First-principles data

At the r2SCAN+rVV10 level, the (001) face of Rb₃DyO₃ (space group C2/m) shows a specific surface energy of 0.5 J/m². At the r2SCAN+U level, Tl₂Fe(SO₄)₂·6H₂O Tutton salt shows an E_form of -1.3 eV per atom. According to r2SCAN+rVV10, CuGaSeS (space group I2₁2₁2₁) has a net magnetization of 0.0 μ_B/atom. According to AMSET (on r2SCAN's bands), chalcopyrite CdSnP2 (space group I-42d) has a μe in the photovoltaic cell of 3276.7 cm2/V·s and a hole mobility (μh) of the cell's absorber of 229.3 cm2/V·s. At the r2SCAN meta-GGA level, the (130) surface of Nb3GaSi (space group Cmmm) shows a vacuum work function of 4.4 eV. According to DFT (PBEsol), cubic Laves phase PrOs₂ (remark: 4f moments left out) has a net magnetization of 0.0 μ_B/atom. Experimentally, PrOs2 (P63/mmc) has a saturation moment per atom of 0.333 μB (0 K). According to r2SCAN meta-GGA, Ca3YNi8 (space group R3m) has a shear modulus of elasticity of 42 GPa and a Young modulus of 113 GPa. At the r2SCAN meta-GGA level, FeBe₃ (space group Pm-3m) shows a ρ of 4.03 g cm⁻³, an energy relative to the most stable decomposition products of 12 meV/atom, an E_coh per atom of 4.18 eV per atom and a DOS at EF of 0.19 per eV per atom.